Task: estimate the r2SCAN result for monoclinic Li3Al2GaO6 in C2/m.
Answer: unit cell dimension a 4.911 angstrom, unit cell dimension b 8.507 angstrom and c 5.025 angstrom